With r2SCAN+rVV10 on rev-vdW-DF2 geometries, we obtain for an ordered monolayer of the carboxylic acid C7HF5O2 (R-COOH → RCOO* + H*, R = pentafluorophenyl, H* on a surface anion) on clean α-Al2O3(0001) surface (remark: not checked against measurements; a small difference, which magnifies errors; at one density or more, a surface atom has sunk, which raises the work function, and another form may be as low) a grafting energy per additional molecule between grafting densities of 2.04 and 2.56 nm⁻² (negative = favourable) of -1.6 eV.

With r2SCAN, we obtain for an O atom (bonded to 4 In; 2.88 Å from the defect) at interstitial H (charge -1; as a hydroxyl; nearest metals In at 2.6 Å, In at 2.6 Å, In at 2.7 Å, In at 2.7 Å and In at 3.1 Å) in amorphous ternary oxide containing indium and gallium in a mole ratio of 3 to 1 (remark: such values missed their lab check; a learned potential made the glass; metals trap two of the electrons, and in HSE06 such forms are almost never as stable as charge +1; includes a lasting rearrangement of the glass) a NQCC C_Q for ¹⁷O of 3.94 MHz and an asymmetry parameter of the nuclear quadrupole interaction of 0.45.

Calculations on GeH4 on hydroxylated β-Ga2O3(010) with 5.8 μ1-OH and 5.8 bridging OH per nm² (undissociated, 0.73 molecules/nm²) with HSE06-D3//r2SCAN+rVV10 (remark: not checked against measurements) yield an energy of adsorption, negative when adsorption is favorable of -0.38 eV.

With r2SCAN, we obtain for interstitial F at the coincidence interface of B20 CoSi(001) with N-terminated TiN(111) (most stable interstitial site that displaces no host atom, one solute atom per 1.15 nm², matched at 6:15 surface cells, rotated by 0°, TiN strained by 1.5% and -2.4%) (remark: not checked against measurements; an idealized interface, with no sites tried inside the TiN; r2SCAN probably overstates its magnetism; may not be fully relaxed; the host has moments that may be an artifact; the interface was relaxed in a higher electronic state) an energy change on segregation from an interstitial site in bulk CoSi (negative if energetically favourable) of -4.14 eV.

Calculations on an I atom (bonded to 3 Rh of the surface) of reacted TiI4 (split into I3Ti (on Rh) and I (on Rh)) on pristine Rh(111) (adsorbed at a surface density of 1.01 × 10¹⁴ per cm²) with PBEsol ΔSCF on r2SCAN+rVV10 geometries (remark: not checked against measurements; other products may be lower) yield a core-level I 3d5/2 binding-energy shift (relative to I bonded to Ti in gaseous titanium tetraiodide, after adding the adsorbate-free surface's work function) of -1.11 eV.

With HSE06 on r2SCAN geometries, we obtain for a Ga atom (neighbours O at 1.81, 1.84 and 1.91 Å; H at 1.54 Å; nearest metal Zn at 3.03 Å; 1.54 Å from the defect) at an O vacancy holding one H (charge +1; as H on metal; the missing O was bonded to 2 Ga and 1 Zn; nearest metals Ga at 2.1 Å, Zn at 2.4 Å, Ga at 2.5 Å, Ga at 2.6 Å and Zn at 3.2 Å) in amorphous ternary oxide containing gallium and zinc in a mole ratio of 2 to 1 (remark: such values missed their lab check; a learned potential made the glass) a gallium-71 quadrupolar coupling C_Q of 27.4 MHz and an asymmetry parameter of the nuclear quadrupole interaction of 0.45.

With r2SCAN + one-dimensional multiphonon theory with HSE06 coupling, we obtain for substitutional antimony complexed with substitutional tellurium in silicon (spin-polarized, total moment 1 μB at charge state +2 and 0 μB at charge state +1) (remark: it has rearranged away from the named sites; the pair isn't bound at some charges; one vibration describes it poorly; such values missed their lab check badly, and real capture can be far faster) a direct NMP hole capture cross section, 300 K, charge state +1 of 1.9e-17 cm².

With r2SCAN-D4/SMD//B3LYP-D4, we obtain for H3O⁺-assisted Si–N scission of Si(OSiH3)2(NH2)-NHSiH3 (SiON cluster model) by H3PO4 in water (with 3 extra water molecules treated explicitly, 1 mol L⁻¹ preassembled etchant, via an associative pathway) (remark: this method missed its lab check) a free energy of the product complex with respect to the isolated reactants at 25 °C of -54.9 kJ/mol.

With ωB97X-D3(BJ), we obtain for the first-order saddle point on the gas-phase addition pathway from VOCl3 + SiH2Cl2 to V(SiH2ClO)Cl4 (on the singlet potential energy surface) a r_Si–Cl (breaking bond) of 2.30 angstrom, a bond order (Mayer) of the Si–Cl bond undergoing cleavage of 0.68, a V-Cl distance (forming bond) of 2.56 angstrom, a Mayer bond order of the forming V-Cl bond of 0.51, a Si-O distance (forming bond) of 1.90 angstrom and a Mayer bond order of the forming Si-O bond of 0.56.

Calculations on gallium at the silicon position complexed with the oxygen interstitial in 4H-silicon carbide (No. 186) (4H polytype, charge +1, on the Si site with 4 C at 1.88 to 1.89 Å and the C site with 4 Si at 1.88 to 1.90 Å, atom: Ga with 3 C at 1.93 to 1.97 Å and 1 O at 2.08 Å, part of the defect) with r2SCAN ΔSCF (remark: such values missed their lab check, which had only other elements) yield a ΔE_B(Ga 2p) relative to Ga_Si (q = -1) of 1.78 eV, an initial-state contribution to the Ga 2p core-level shift relative to substitutional Ga on the Si site in charge state -1 of 1.74 eV and a core-hole screening contribution to the Ga 2p binding-energy shift with respect to substitutional Ga_Si with charge -1 of 0.04 eV.

With LAK ΔSCF on r2SCAN geometries, we obtain for an O atom (neighbours In at 2.16 Å (which has 5 O), In at 2.21 Å (5 O), In at 2.32 Å (5 O), Zn at 2.48 Å (5 O); 1.65 Å from the defect) at an O vacancy (charge +2; the missing O was bonded to 3 In and 1 Zn; nearest metals In at 2.0 Å, Zn at 2.3 Å, In at 2.4 Å, In at 2.7 Å and In at 3.5 Å) in amorphous ternary oxide containing indium and zinc in a mole ratio of 1 to 3 (remark: not checked against measurements; a learned potential made the glass; includes a lasting rearrangement of the glass; without the cell's charged background, about 0.2 eV higher per unit of positive charge) an O 1s core-level binding energy shift relative to the O average in the defect-free film of -0.15 eV.

With HSE06, we obtain for iridium at the gallium position in gallium phosphide (spin-polarized, total moment 1 μB at charge state +1 and 0 μB at charge state 0) (remark: the spin is unsure; other motions may carry the capture; such barriers missed their lab check, and real ones can be far lower) a Marcus barrier for electron capture in charge state +1 of 1.89 eV.

With LAK on r2SCAN geometries, we obtain for an O atom (bonded to 1 In, 1 Ga and 2 Zn; 3.05 Å from the defect) at an O vacancy with one H 3.0 Å away (charge -1; as H on metal; the missing O was bonded to 1 Ga and 2 Zn; the metals nearest to the vacant site are Ga at 1.6 Å, Zn at 1.7 Å, Zn at 2.0 Å, Zn at 3.0 Å and Zn at 3.2 Å) in amorphous phase of In-Ga-Zn-O with 5:1:3 cation stoichiometry (remark: such values missed their lab check; a learned potential made the glass; it may ionize in a larger cell; metals trap two of the electrons, and in HSE06 such forms are almost never as stable as charge +1) a NQCC C_Q for ¹⁷O of 2.11 MHz.

Calculations on the hydrogen interstitial in tetragonal TiTaN2 (No. 141) (lowest-energy site, H coordinated by 2 Ta, 2 Ti and 4 N) with r2SCAN (remark: the real crystal is probably full of vacancies, unlike this ideal one) yield a shortest H-Ta interatomic distance of 1.80 angstrom, a shortest H-Ti interatomic distance of 1.80 angstrom, a shortest H-N interatomic distance of 1.99 angstrom and a shortest distance from H to any N site of the undistorted host lattice of 1.83 angstrom.

With DD-PBE0 on HSE06 geometries, we obtain for tungsten at the hafnium position complexed with yttrium at the hafnium position in baddeleyite-type hafnium oxide (charge 0, spin 1/2, about C1 symmetry, nucleus: O with 1 W at 1.93 Å and 2 Hf at 2.16 to 2.17 Å, 1.93 Å from the atom with the most spin) (remark: the sign means little, as η is near 1) an eQV_zz/h at the ¹⁷O nucleus of -2.56 MHz.

Calculations on phosphorus at the germanium position complexed with a vacant germanium site in alpha-quartz germanium dioxide (charge -3, atom: O with 1 P at 1.47 Å, 1.5 Å from the defect) with r2SCAN ΔSCF (remark: such values missed their lab check) yield an O 1s XPS chemical shift relative to the defect-free host of -2.80 eV, an initial-state term of ΔE_B(O 1s) (defective minus perfect crystal) of -3.38 eV and a core-hole screening component of the oxygen 1s XPS chemical shift vs. the defect-free crystal of 0.58 eV.